Relaxed structures from a DFT study of an N vacancy near the interface of SiO2 on GaN(1-100)

They can include metastable forms and reference structures, such as a clean host or a free molecule. Learned potentials proposed many of the starting structures, and made any amorphous part.

A reaction's end (Ga80H5N79O70Si35, charge +2), relaxed in r2SCAN:
269
Lattice="12.7344 0 0 0 10.3688 0 -0.7418 0.9081 25.2844" pbc="T T T"
N 10.884 4.691 0.396
Ga 10.898 2.721 0.567
N 1.39 4.734 0.646
N 4.566 4.826 0.619
Ga 10.922 7.928 0.608
Ga 1.387 8.029 0.579
N 10.846 9.88 0.628
N 1.458 10.017 0.588
Ga 1.4 2.781 0.658
N 7.707 4.597 0.682
Ga 7.733 8.008 0.656
Ga 4.588 2.871 0.782
Ga 4.543 8.05 0.787
N 4.616 10.001 0.821
Ga 7.726 2.688 0.923
N 7.694 9.973 0.89
Ga 12.469 5.411 1.423
Ga 12.514 0.229 1.457
Ga 9.33 5.351 1.511
N 12.506 2.176 1.556
Ga 6.168 5.414 1.622
Ga 2.962 5.467 1.564
N 9.337 7.3 1.606
N 12.534 7.361 1.556
Ga 9.343 0.203 1.697
Ga 2.978 0.268 1.67
N 9.402 2.145 1.714
N 2.974 2.218 1.671
N 2.907 7.407 1.666
N 6.162 7.358 1.66
Ga 6.145 0.257 1.817
N 6.108 2.193 1.821
N 12.492 4.771 3.322
Ga 12.503 2.809 3.384
N 2.963 4.796 3.421
N 9.34 4.768 3.405
Ga 9.327 7.969 3.423
Ga 12.511 8.002 3.363
N 12.516 9.962 3.359
Ga 2.961 2.838 3.48
Ga 9.362 2.815 3.498
N 6.154 4.792 3.477
Ga 2.93 8.014 3.479
Ga 6.163 7.992 3.48
N 9.345 9.923 3.517
N 2.955 9.966 3.497
Ga 6.146 2.843 3.585
N 6.144 9.939 3.605
Ga 1.34 0.231 4.344
Ga 10.958 0.225 4.348
Ga 1.335 5.41 4.284
Ga 10.938 5.407 4.304
Ga 4.533 0.24 4.434
Ga 7.764 0.227 4.436
N 1.347 2.184 4.37
N 4.531 2.188 4.446
N 7.771 2.184 4.444
N 10.956 2.179 4.407
Ga 4.549 5.426 4.362
Ga 7.764 5.416 4.369
N 1.313 7.362 4.378
N 4.544 7.373 4.382
N 7.758 7.363 4.416
N 10.948 7.36 4.361
Ga 1.349 2.802 6.194
Ga 10.934 2.833 6.22
N 1.341 4.769 6.156
N 4.574 4.767 6.211
N 7.762 4.794 6.228
N 10.939 4.811 6.189
Ga 1.224 7.99 6.189
Ga 4.588 8.028 6.181
Ga 7.752 8.015 6.24
Ga 10.897 8.029 6.153
N 1.34 9.941 6.224
N 10.951 9.958 6.222
Ga 4.558 2.814 6.254
Ga 7.763 2.837 6.256
N 4.537 9.963 6.276
N 7.757 9.963 6.276
N 2.909 7.29 6.919
N 2.939 2.181 7.148
Ga 2.953 5.334 7.065
Ga 6.161 5.428 7.139
Ga 9.351 5.425 7.148
Ga 12.524 5.403 7.112
N 6.163 2.2 7.168
N 9.358 2.206 7.181
N 12.508 2.2 7.161
N 6.133 7.386 7.172
N 9.388 7.382 7.159
Ga 2.937 10.584 7.156
Ga 6.15 10.617 7.157
Ga 9.352 10.62 7.157
Ga 12.515 10.621 7.153
H 2.903 7.515 7.904
N 2.953 4.835 8.941
Ga -0.235 2.87 8.975
Ga 2.961 2.858 8.961
Ga 6.174 2.87 8.988
Ga 9.34 2.855 9.02
N 6.166 4.825 8.991
N 9.356 4.808 8.995
N -0.214 4.856 8.97
Ga 6.15 8.048 9.007
Ga 9.371 8.044 8.989
N -0.202 9.993 8.999
N 2.952 10.04 9.044
N 6.144 9.991 8.989
N 9.356 9.993 8.993
Ga -0.161 8.091 9.191
Ga 2.969 8.275 9.652
N 1.36 2.239 9.869
N 4.567 2.237 9.872
N 10.937 2.231 9.944
Ga 7.769 5.428 9.941
Ga 1.385 5.465 9.915
Ga 4.555 5.451 9.879
N 7.768 7.385 9.865
Ga 7.741 10.649 9.885
Ga 10.927 10.643 9.929
Ga 4.598 10.672 9.936
N 7.742 2.234 9.953
Ga 10.923 5.432 9.958
N 4.577 7.413 10.05
N 10.965 7.392 9.953
Ga 1.349 10.673 9.977
N 1.381 7.419 10.167
Ga 1.376 2.906 11.666
Ga 4.554 2.882 11.685
N 4.558 4.837 11.685
N 1.363 4.864 11.723
Ga 7.784 8.056 11.663
N 4.532 9.98 11.739
N 7.724 10.001 11.681
N 10.954 9.975 11.737
Ga 7.715 2.857 11.822
Ga 10.942 2.874 11.794
N 7.79 4.798 11.795
N 10.911 4.822 11.802
Ga 10.957 8.028 11.814
N 1.39 9.956 11.782
Ga 4.624 8.054 11.971
Ga 1.397 8.059 12.214
N 2.952 2.254 12.529
N -0.162 2.171 12.619
N 9.339 2.172 12.65
Ga 9.324 10.61 12.613
N 6.089 2.163 12.721
Ga 2.987 5.437 12.678
Ga 6.157 5.391 12.669
N 6.281 7.343 12.651
N 9.326 7.44 12.672
Ga -0.212 10.58 12.732
Ga 6.149 10.576 12.694
Ga -0.219 5.38 12.775
Ga 9.341 5.453 12.831
Ga 2.971 10.656 12.752
N -0.261 7.33 12.956
N 3.102 7.393 13.158
H 9.365 2.449 13.635
Si 2.893 2.886 14.186
O 5.984 4.425 14.19
O 2.872 4.472 14.169
O 6.082 9.546 14.197
O 9.159 9.799 14.201
H 2.899 10.278 14.217
Si 0.031 2.77 14.269
Si 5.762 2.852 14.343
O -0.194 4.351 14.267
Si 6.385 7.979 14.307
Si 9.219 8.206 14.29
O -0.19 9.612 14.281
O 9.458 5.027 14.589
Si 12.146 8.087 14.577
O 1.508 2.306 14.786
O 4.275 2.37 14.825
O 7.84 7.621 14.932
O 11.646 1.906 15.043
O 5.219 7.081 14.973
Si 3.641 7.486 14.965
O 10.599 7.783 14.982
O 6.688 2.14 15.412
O 3.693 8.932 15.717
O 0.169 7.376 15.792
O 2.854 6.443 15.895
Si 9.356 4.692 16.17
O 7.896 4.114 16.514
Si 11.36 2.263 16.601
O 10.378 3.513 16.581
Si 7.28 2.669 16.825
O 8.259 1.441 17.11
O 0.033 2.694 17.249
O 9.627 5.867 17.237
Si 3.894 9.186 17.333
O 10.776 0.997 17.404
Si 0.097 7.592 17.422
Si 2.787 6.42 17.537
O 0.397 9.174 17.582
O 2.788 10.314 17.681
O 1.242 6.592 17.98
O 3.629 7.725 17.998
O 5.293 9.644 18.023
O 6.293 2.896 18.06
Si 9.354 1.039 18.189
O 3.431 5.101 18.198
O 11.468 7.298 18.209
Si 1.425 10.002 18.506
Si 10.111 6.525 18.63
Si 0.417 2.511 18.812
O 9.018 9.987 18.793
O 0.797 0.975 19.093
O 1.624 3.484 19.111
O 8.918 7.479 19.143
O 9.39 2.208 19.31
O 4.131 2.762 19.345
Si 3.101 3.995 19.351
Si 5.718 2.532 19.518
Si 5.628 9.833 19.632
O 11.914 2.943 19.732
O 1.812 9.005 19.69
Si 8.544 8.873 19.846
O 6.035 1.004 19.889
O 10.429 5.57 19.921
O 6.933 8.959 20.066
Si 10.574 2.372 20.409
O 4.304 9.515 20.533
O 6.349 3.431 20.715
O 3.16 4.606 20.836
Si 2.901 8.737 20.831
O 10.892 0.889 20.936
O 3.253 7.179 20.866
O 8.152 5.321 21.149
O 5.471 5.849 21.218
O 9.42 9.072 21.212
Si 9.749 5.051 21.307
O 10.059 3.466 21.475
Si 6.669 4.793 21.519
Si 3.869 5.865 21.512
O 12.055 8.957 21.761
Si 10.713 9.888 21.774
O 2.066 9.102 22.158
O 10.341 5.736 22.691
Si 0.578 9.253 22.776
O 6.67 4.67 23.149
O 3.473 5.791 23.096
O 0.313 10.843 23.103
O 10.532 10.406 23.295
O 2.628 0.871 23.836
O 8.211 11.031 23.809
O 8.259 6.594 23.934
O 5.426 11.057 23.88
Si 9.866 6.45 24.068
O 5.622 6.824 24.139
O 0.531 8.393 24.145
Si 1.093 1.27 24.236
Si 6.885 5.843 24.227
Si 9.746 1.025 24.256
O 10.095 2.589 24.348
O 0.782 2.832 24.349
Si 4.028 6.619 24.349
O 10.433 7.909 24.342
H 7.062 8.723 24.436
Si 6.86 1.162 24.524
Si 4.028 1.29 24.484
O 4.076 2.885 24.532
O 3.454 8.094 24.516
O 6.958 2.734 24.648
H 0.685 5.98 24.963

A reaction's end (Ga80H5N79O70Si35, charge +2), relaxed in r2SCAN:
269
Lattice="12.7344 0 0 0 10.3688 0 -0.7418 0.9081 25.2844" pbc="T T T"
N 10.901 4.699 0.402
Ga 10.915 2.728 0.57
N 4.58 4.835 0.623
Ga 10.945 7.936 0.618
Ga 1.411 8.04 0.578
N 10.864 9.887 0.634
N 1.477 10.027 0.591
Ga 1.418 2.792 0.66
N 7.719 4.606 0.69
N 1.409 4.744 0.65
Ga 7.749 8.016 0.675
Ga 4.601 2.879 0.786
Ga 4.56 8.06 0.795
N 4.634 10.01 0.827
Ga 7.74 2.696 0.927
N 7.709 9.981 0.9
Ga 12.49 5.42 1.428
Ga 12.534 0.238 1.46
Ga 9.345 5.359 1.511
N 12.523 2.186 1.559
Ga 6.178 5.419 1.629
Ga 2.978 5.478 1.573
N 9.355 7.308 1.618
N 12.562 7.37 1.561
Ga 9.361 0.211 1.697
Ga 2.995 0.28 1.676
N 2.99 2.23 1.677
N 9.416 2.153 1.716
N 2.928 7.419 1.676
N 6.175 7.365 1.685
Ga 6.16 0.265 1.825
N 6.122 2.202 1.828
N 12.515 4.785 3.329
Ga 12.525 2.822 3.385
N 2.978 4.809 3.428
N 9.353 4.775 3.407
Ga 9.364 7.98 3.432
Ga 12.558 8.011 3.367
N 12.541 9.971 3.36
Ga 9.379 2.821 3.498
Ga 2.976 2.852 3.486
N 6.157 4.803 3.488
Ga 2.954 8.03 3.49
Ga 6.157 7.999 3.501
N 9.365 9.929 3.52
N 2.976 9.983 3.501
Ga 6.152 2.851 3.592
N 6.162 9.944 3.616
Ga 10.982 0.236 4.342
Ga 1.358 5.429 4.303
Ga 10.956 5.412 4.301
N 10.982 7.365 4.349
Ga 1.36 0.25 4.353
Ga 7.786 0.234 4.431
Ga 4.548 0.253 4.45
N 1.363 2.206 4.377
N 7.784 2.185 4.444
N 10.973 2.184 4.399
Ga 4.55 5.44 4.388
Ga 7.772 5.408 4.363
N 1.354 7.38 4.408
N 4.549 7.388 4.431
N 7.792 7.36 4.433
N 4.544 2.204 4.458
Ga 11.1 8.057 6.12
Ga 1.373 2.833 6.204
Ga 10.951 2.812 6.216
N 1.366 4.809 6.177
N 4.552 4.804 6.238
N 7.741 4.782 6.216
N 10.94 4.79 6.177
Ga 1.331 8.014 6.235
Ga 7.628 8.058 6.186
N 1.362 9.968 6.218
N 10.978 9.975 6.216
Ga 4.551 2.845 6.266
Ga 7.758 2.814 6.259
Ga 4.515 8.027 6.258
N 4.549 9.971 6.278
N 7.78 9.954 6.287
N 2.948 2.203 7.147
Ga 9.327 5.301 7.126
Ga -0.209 5.377 7.111
Ga 2.951 5.438 7.141
Ga -0.188 0.264 7.161
N -0.209 2.212 7.16
N 6.163 2.201 7.168
N 9.364 2.201 7.18
Ga 6.15 5.42 7.155
N 2.909 7.394 7.207
N 6.147 7.38 7.182
Ga 2.951 10.616 7.167
Ga 6.143 10.62 7.177
Ga 9.382 10.613 7.161
N 9.618 7.317 7.26
H 10.409 6.958 7.821
Ga 9.338 2.836 9.035
Ga -0.223 2.858 8.985
Ga 2.961 2.851 8.972
Ga 6.16 2.855 9.001
N -0.229 4.849 8.969
N 2.948 4.809 8.97
N 6.168 4.809 8.993
N 9.35 4.794 8.992
Ga 6.127 8.036 9.03
N -0.205 9.991 8.998
N 2.952 9.988 8.997
N 6.144 9.98 8.992
N 9.35 10.027 9.005
Ga 2.955 8.048 9.067
Ga 9.326 8.121 9.111
Ga -0.159 8.103 9.252
N 1.363 2.205 9.865
N 4.561 2.2 9.869
N 10.939 2.233 9.95
Ga 7.761 5.413 9.949
Ga 1.376 5.467 9.919
Ga 4.553 5.451 9.887
N 7.752 7.375 9.875
Ga 4.547 10.612 9.926
Ga 7.715 10.661 9.903
Ga 10.944 10.654 9.944
N 7.736 2.236 9.961
Ga 10.918 5.416 9.973
N 4.54 7.403 9.983
N 10.945 7.391 9.962
Ga 1.398 10.617 9.964
N 1.41 7.413 10.099
Ga 1.373 2.887 11.657
Ga 4.548 2.858 11.678
N 1.351 4.848 11.718
N 4.555 4.816 11.682
Ga 7.756 8.051 11.682
N 4.526 9.972 11.737
N 7.718 9.994 11.685
N 10.946 9.969 11.739
Ga 7.705 2.853 11.838
Ga 10.94 2.869 11.808
N 7.782 4.794 11.8
N 10.904 4.816 11.807
Ga 10.957 8.022 11.837
N 1.378 9.948 11.773
Ga 4.565 8.04 11.867
Ga 1.426 8.038 12.1
N 2.945 2.238 12.525
N -0.167 2.162 12.62
N 6.237 7.344 12.62
Ga 9.317 10.602 12.621
N 6.084 2.152 12.724
N 9.334 2.166 12.656
Ga 2.979 5.424 12.666
Ga 6.138 5.39 12.669
N 9.313 7.433 12.663
Ga -0.205 10.569 12.726
Ga 2.961 10.634 12.743
Ga 6.126 10.562 12.691
Ga -0.215 5.382 12.775
Ga 9.333 5.449 12.835
N -0.244 7.334 12.93
N 3.09 7.379 13.119
H 9.362 2.441 13.642
Si 2.887 2.874 14.178
O 5.989 4.416 14.188
O 2.868 4.46 14.16
O 6.086 9.543 14.2
O 9.153 9.785 14.206
H 2.879 10.275 14.212
Si 0.028 2.768 14.267
Si 5.755 2.845 14.344
O -0.196 4.35 14.264
Si 6.36 7.971 14.279
Si 9.208 8.19 14.286
O -0.222 9.62 14.283
O 9.475 5.023 14.589
Si 12.149 8.084 14.556
O 1.502 2.3 14.784
O 4.268 2.362 14.823
O 5.199 7.069 14.948
Si 3.624 7.483 14.928
O 7.82 7.598 14.899
O 11.636 1.919 15.048
O 10.599 7.761 14.955
O 6.676 2.137 15.423
O 3.688 8.925 15.695
O 0.166 7.377 15.778
O 2.839 6.445 15.868
Si 9.364 4.699 16.171
O 7.902 4.116 16.496
Si 11.367 2.277 16.607
O 10.392 3.534 16.605
Si 7.281 2.678 16.823
O 8.263 1.453 17.115
O 0.047 2.697 17.247
O 9.612 5.881 17.236
Si 3.896 9.177 17.31
O 10.782 1.013 17.415
Si 0.096 7.593 17.407
Si 2.783 6.417 17.51
O 0.399 9.174 17.575
O 2.792 10.307 17.667
O 1.241 6.591 17.963
O 3.63 7.717 17.977
O 5.293 9.638 18.008
O 6.31 2.925 18.067
Si 9.358 1.051 18.193
O 3.425 5.098 18.176
O 11.47 7.3 18.198
Si 1.431 9.998 18.494
Si 10.113 6.532 18.627
Si 0.428 2.509 18.81
O 9.026 9.996 18.794
O 0.807 0.972 19.088
O 1.632 3.479 19.124
O 8.926 7.488 19.151
O 9.39 2.213 19.322
O 4.143 2.776 19.347
Si 3.107 4.004 19.343
Si 5.729 2.543 19.517
Si 5.632 9.84 19.612
O 11.921 2.942 19.726
O 1.819 9.002 19.681
Si 8.548 8.883 19.846
O 6.045 1.01 19.866
O 10.435 5.577 19.919
O 6.936 8.968 20.059
Si 10.583 2.379 20.411
O 4.309 9.535 20.52
O 6.358 3.429 20.729
O 3.169 4.627 20.825
Si 2.911 8.751 20.823
O 10.902 0.898 20.944
O 3.277 7.197 20.873
O 8.163 5.323 21.155
O 5.486 5.852 21.225
O 9.424 9.084 21.215
Si 9.762 5.058 21.307
O 10.078 3.475 21.48
Si 6.682 4.793 21.525
Si 3.883 5.877 21.51
O 12.065 8.966 21.766
Si 10.721 9.895 21.775
O 2.077 9.12 22.15
O 10.351 5.747 22.693
Si 0.591 9.266 22.773
O 3.487 5.801 23.097
O 0.326 10.855 23.106
O 6.687 4.677 23.158
O 10.546 10.409 23.3
O 2.645 0.877 23.841
O 8.226 11.033 23.82
O 8.274 6.606 23.947
O 5.442 11.061 23.887
Si 9.882 6.459 24.071
O 5.636 6.832 24.145
O 0.551 8.406 24.145
Si 1.11 1.279 24.238
Si 6.899 5.852 24.232
Si 9.762 1.03 24.261
O 10.109 2.594 24.353
O 0.801 2.843 24.352
Si 4.041 6.627 24.35
O 10.452 7.915 24.353
Si 6.875 1.167 24.53
Si 4.045 1.297 24.488
O 4.093 2.892 24.538
O 3.471 8.104 24.525
H 7.062 8.724 24.456
O 6.972 2.739 24.654
H 0.704 5.992 24.968

A reaction's end (Ga80H5N79O70Si35, charge +2), relaxed in r2SCAN:
269
Lattice="12.7344 0 0 0 10.3688 0 -0.7418 0.9081 25.2844" pbc="T T T"
N 10.901 4.699 0.405
Ga 10.915 2.729 0.572
N 1.408 4.744 0.643
N 4.59 4.835 0.614
Ga 10.943 7.937 0.62
Ga 1.405 8.04 0.584
N 10.862 9.888 0.635
N 1.475 10.026 0.587
Ga 1.418 2.791 0.654
N 7.722 4.607 0.685
Ga 7.746 8.016 0.67
Ga 4.607 2.88 0.778
Ga 4.563 8.06 0.787
N 4.634 10.01 0.818
Ga 7.742 2.697 0.925
N 7.71 9.982 0.894
Ga 12.489 5.422 1.426
Ga 12.532 0.237 1.459
Ga 9.345 5.36 1.514
N 12.524 2.185 1.556
Ga 6.183 5.423 1.63
Ga 2.986 5.477 1.553
N 9.354 7.309 1.612
N 12.556 7.372 1.572
Ga 9.358 0.212 1.699
Ga 2.997 0.279 1.666
N 2.993 2.228 1.664
N 9.417 2.154 1.717
N 2.928 7.417 1.666
N 6.172 7.367 1.677
Ga 6.16 0.266 1.82
N 6.124 2.204 1.824
N 12.518 4.783 3.325
Ga 12.525 2.819 3.383
N 2.998 4.805 3.401
N 9.356 4.775 3.407
Ga 9.344 7.979 3.427
Ga 12.542 8.014 3.384
N 12.536 9.972 3.361
Ga 2.986 2.848 3.473
Ga 9.379 2.822 3.5
N 6.17 4.804 3.489
Ga 2.962 8.03 3.476
Ga 6.168 8.001 3.502
N 9.362 9.932 3.518
N 2.976 9.982 3.491
Ga 6.162 2.854 3.589
N 6.16 9.949 3.606
Ga 1.361 0.245 4.34
Ga 10.975 0.233 4.346
Ga 1.383 5.422 4.262
Ga 10.955 5.413 4.297
Ga 7.779 0.236 4.436
Ga 4.551 0.252 4.44
N 1.37 2.2 4.363
N 4.549 2.204 4.45
N 7.789 2.193 4.447
N 10.975 2.189 4.407
Ga 4.562 5.441 4.376
Ga 7.782 5.425 4.375
N 1.356 7.374 4.396
N 4.548 7.388 4.42
N 7.777 7.371 4.419
N 10.969 7.365 4.366
N 1.414 4.803 6.123
Ga 1.38 2.832 6.185
Ga 10.965 2.842 6.22
N 4.577 4.798 6.229
N 7.788 4.8 6.24
N 10.97 4.823 6.194
Ga 1.403 8.006 6.207
Ga 4.557 8.027 6.246
Ga 7.751 8.027 6.238
Ga 10.898 8.028 6.154
N 1.367 9.943 6.208
N 10.96 9.951 6.216
Ga 4.565 2.842 6.256
Ga 7.777 2.842 6.259
N 4.55 9.972 6.27
N 7.772 9.974 6.275
Ga -0.135 5.53 6.975
N -0.196 2.164 7.124
N 2.953 2.198 7.138
Ga 2.977 5.427 7.12
Ga 6.175 5.436 7.136
Ga 9.375 5.441 7.144
Ga -0.197 10.588 7.134
Ga 9.366 0.262 7.15
N 6.175 2.205 7.161
N 9.381 2.222 7.185
N 2.943 7.381 7.2
N 6.155 7.388 7.168
N 9.39 7.39 7.165
Ga 2.956 10.61 7.156
Ga 6.156 10.618 7.155
N -0.067 4.747 8.794
Ga -0.179 2.757 8.941
H 11.672 4.918 8.913
Ga 2.97 2.835 8.961
Ga 6.165 2.843 8.986
Ga 9.351 2.839 9.028
N 2.938 4.798 8.962
N 6.151 4.8 8.982
N 9.351 4.812 9.018
Ga 6.133 8.034 9.004
Ga 9.34 8.077 8.975
N -0.21 9.952 8.985
N 2.955 9.973 8.988
N 6.147 9.98 8.983
N 9.354 10.011 8.991
Ga 2.962 8.036 9.051
Ga -0.17 8.039 9.166
N 1.383 2.168 9.866
N 4.568 2.194 9.864
N 10.962 2.237 9.938
Ga 4.541 5.448 9.874
Ga 7.692 5.425 9.945
Ga 1.391 5.471 9.925
N 7.766 7.376 9.863
Ga 4.552 10.604 9.912
Ga 7.727 10.649 9.885
Ga 10.94 10.632 9.924
N 7.749 2.237 9.954
N 4.543 7.398 9.978
N 10.926 7.415 9.987
Ga 1.398 10.575 9.953
N 1.399 7.404 10.085
Ga 10.538 5.59 10.267
Ga 1.371 2.873 11.65
Ga 4.545 2.853 11.669
N 1.327 4.84 11.713
N 4.543 4.813 11.674
Ga 7.761 8.056 11.659
N 4.524 9.97 11.728
N 7.718 9.998 11.678
N 10.944 9.997 11.742
Ga 10.941 2.847 11.802
Ga 7.7 2.853 11.826
N 7.774 4.801 11.806
N 1.375 9.941 11.773
N 10.868 4.804 11.91
Ga 4.564 8.038 11.854
Ga 10.957 8.072 11.858
Ga 1.42 8.035 12.088
N 2.944 2.235 12.523
N -0.167 2.17 12.626
N 9.328 2.172 12.65
N 6.24 7.349 12.609
Ga 9.305 10.612 12.618
N 6.082 2.155 12.717
Ga 2.971 5.423 12.659
Ga 6.116 5.397 12.665
N 9.31 7.437 12.671
Ga -0.2 10.576 12.728
Ga 2.963 10.628 12.736
Ga 6.123 10.562 12.678
Ga -0.209 5.393 12.805
Ga 9.269 5.457 12.93
N -0.25 7.342 12.936
N 3.084 7.375 13.111
H 9.362 2.449 13.635
Si 2.888 2.87 14.175
O 5.994 4.421 14.184
O 2.858 4.457 14.151
O 6.083 9.548 14.191
O 9.152 9.799 14.207
H 2.88 10.273 14.207
Si 0.029 2.77 14.277
Si 5.761 2.848 14.337
O -0.191 4.353 14.283
Si 6.355 7.976 14.267
Si 9.202 8.207 14.292
O -0.231 9.628 14.287
Si 12.144 8.093 14.565
O 9.445 5.015 14.652
O 1.504 2.296 14.785
O 4.273 2.369 14.82
O 5.197 7.068 14.933
Si 3.621 7.481 14.925
O 7.814 7.607 14.897
O 11.627 1.924 15.047
O 10.592 7.77 14.959
O 6.694 2.145 15.408
O 3.689 8.92 15.696
O 0.159 7.38 15.784
O 2.84 6.439 15.866
Si 9.347 4.682 16.232
Si 11.357 2.258 16.613
O 10.381 3.513 16.632
O 7.887 4.105 16.564
Si 7.262 2.656 16.836
O 8.239 1.429 17.13
O 0.042 2.669 17.247
O 9.615 5.869 17.278
Si 3.898 9.171 17.313
O 10.765 0.989 17.406
Si 0.096 7.594 17.416
Si 2.784 6.409 17.51
O 0.398 9.175 17.577
O 2.793 10.3 17.669
O 1.242 6.588 17.961
O 3.633 7.708 17.975
O 5.293 9.631 18.014
O 6.255 2.882 18.053
Si 9.347 1.034 18.199
O 3.424 5.089 18.176
O 11.473 7.302 18.213
Si 1.434 9.994 18.5
Si 10.122 6.531 18.66
Si 0.424 2.501 18.813
O 9.023 9.982 18.807
O 0.817 0.969 19.099
O 1.618 3.487 19.114
O 8.929 7.479 19.18
O 9.388 2.203 19.32
Si 3.096 4 19.348
O 4.12 2.762 19.369
Si 5.708 2.529 19.524
Si 5.627 9.83 19.622
O 11.914 2.932 19.723
O 1.817 8.991 19.68
O 6.036 1 19.883
O 10.454 5.575 19.945
Si 8.543 8.876 19.867
O 6.93 8.958 20.069
Si 10.579 2.367 20.413
O 4.301 9.528 20.524
O 6.359 3.427 20.714
O 3.155 4.626 20.826
Si 2.905 8.741 20.827
O 10.9 0.885 20.94
O 3.278 7.19 20.867
O 8.168 5.311 21.154
O 5.484 5.842 21.214
O 9.414 9.083 21.235
Si 9.766 5.047 21.322
O 10.076 3.462 21.483
Si 6.682 4.787 21.521
Si 3.882 5.871 21.509
O 12.058 8.957 21.771
Si 10.718 9.89 21.785
O 2.069 9.106 22.152
O 10.357 5.733 22.706
Si 0.585 9.258 22.779
O 3.491 5.798 23.094
O 0.327 10.849 23.102
O 6.685 4.675 23.152
O 10.55 10.414 23.305
O 2.645 0.878 23.834
O 8.227 11.037 23.814
O 8.277 6.601 23.938
O 5.444 11.064 23.88
Si 9.883 6.457 24.078
O 5.642 6.834 24.131
Si 1.108 1.277 24.233
Si 6.901 5.85 24.227
O 0.545 8.402 24.151
Si 9.761 1.033 24.264
O 0.797 2.84 24.346
Si 4.049 6.627 24.345
O 10.108 2.597 24.353
O 10.452 7.914 24.354
Si 6.876 1.168 24.527
Si 4.045 1.297 24.481
O 4.094 2.892 24.529
O 3.474 8.102 24.516
H 7.07 8.725 24.451
O 6.974 2.741 24.651
H 0.698 5.991 24.96
